Calculated properties

Ca₃La₂Ru₂ [C2/m] by r²SCAN => bulk modulus 31 GPa